Calculated properties

| compound | symmetry | system | method | E_form [eV/atom] |
|---|---|---|---|---|
| orthorhombic PdSi3 | Cmcm, #63 | no spin | r2SCAN | -0.2 |
| monoclinic AlTiSe3 | P2_1/m, #11 | - | r2SCAN+rVV10 | -1.2 |